## pristine Cu(100), MoF6 adsorbed, simulation cell cross-section 1.01 nm²
optB88-vdW//r2SCAN+rVV10 results
remark: not checked against measurements
energy of molecular adsorption, with negative values meaning bound: -1.35 eV

## OH/NH-covered β-Si3N4(0001), with 6.0 OH nm⁻² and 6.0 NH nm⁻², tetrakis(dimethylamido)hafnium adsorbed on a full inhibitor layer of (dimethylamino)trimethylsilane (bound by SiMe3(NMe2) + H* → SiC3H9* + C2H7N; 2.0 per nm²), less one molecule per cell,, simulation cell cross-section 1.50 nm²
ωB97M-V//r2SCAN+rVV10 results
remark: not checked against measurements; the slab has a lower form
energy of molecular adsorption, with negative values meaning bound: -1.41 eV

## a-Al2O3 with an OH site density of 7.2 sites/nm², bis(ethylbenzene)molybdenum adsorbed, simulation cell cross-section 2.22 nm²
r2SCAN+rVV10 results
remark: not checked against measurements; one patch of a glass that a learned potential made; the slab has a lower form
energy of molecular adsorption, with negative values meaning bound: -1.14 eV

## a-HfO2 with an OH site density of 6.7 sites/nm², (cyclopentadienyl)tris(dimethylamido)hafnium adsorbed on a full inhibitor layer of butylphosphonic acid (bound by BuPO3H2 + OH* → PC4H10O3* + H2O; 3.3 per nm²), less one molecule per cell,, simulation cell cross-section 1.19 nm²
ωB97M-V//r2SCAN+rVV10 results
remark: not checked against measurements; one patch of a glass that a learned potential made
energy of molecular adsorption, with negative values meaning bound: -1.33 eV

## pristine W(110), dicarbonyl(methylcyclopentadienyl)(nitrosyl)molybdenum adsorbed, simulation cell cross-section 1.13 nm²
r2SCAN+rVV10 results
remark: the adsorbed molecule has a nearly broken bond
energy of molecular adsorption, with negative values meaning bound: -7.07 eV

## a-SiO2 with an OH site density of 4.1 sites/nm², dimethylbis(methylcyclopentadienyl)hafnium adsorbed on a full inhibitor layer of bis(dimethylamino)dimethylsilane (bound by SiMe2(NMe2)2 + H* → SiC4H12N* + C2H7N; 2.1 per nm²), simulation cell cross-section 1.45 nm²
ωB97M-V//r2SCAN+rVV10 results
remark: not checked against measurements; one patch of a glass that a learned potential made; the slab has a lower form
energy of molecular adsorption, with negative values meaning bound: -1.01 eV

## pristine Ru(0001), bis(cyclopentadienyl)dimethylhafnium adsorbed on a full inhibitor layer of pyridine (bound by pyridine → pyridine*; 2.5 per nm²), simulation cell cross-section 1.57 nm²
r2SCAN+rVV10 results
remark: not checked against measurements
energy of molecular adsorption, with negative values meaning bound: -0.81 eV

## pristine Mo(110), MoOCl4 adsorbed on a full inhibitor layer of butylphosphonic acid (bound by BuPO3H2 → PC4H10O3* + ½ H2; 5.9 per nm²), less one molecule per cell,, simulation cell cross-section 1.54 nm²
optB88-vdW//r2SCAN+rVV10 results
remark: not checked against measurements; the adsorbed precursor is ionized, so this holds only at about one per cell; the reference layer relaxed to a lower form
energy of molecular adsorption, with negative values meaning bound: -2.47 eV

## (3 NH2 + 1 NH3) per 4 top Al atoms on AlN(0001), tricarbonyl(trimethylenemethane)ruthenium adsorbed, simulation cell cross-section 1.00 nm²
rev-vdW-DF2//r2SCAN+rVV10 results
remark: not checked against measurements; the polar slab has an unscreened field
energy of molecular adsorption, with negative values meaning bound: -0.44 eV

## bare TiN(100), tricarbonyl(trimethylenemethane)ruthenium adsorbed on a full inhibitor layer of hexafluoroacetylacetone (enol) (bound by Hhfac → C5HO2F6* + ½ H2; 2.8 per nm²), less one molecule per cell,, 1.78 nm² cell
rev-vdW-DF2//r2SCAN+rVV10 results
remark: not checked against measurements; its electronic state is in doubt
energy of molecular adsorption, with negative values meaning bound: -0.42 eV

## a-TiO2 with an OH site density of 4.1 sites/nm², tetrakis(dimethylamido)hafnium adsorbed, simulation cell cross-section 1.46 nm²
HSE06-D3(BJ)//r2SCAN+rVV10 results
remark: not checked against measurements; one patch of a glass that a learned potential made
energy of molecular adsorption, with negative values meaning bound: -2.49 eV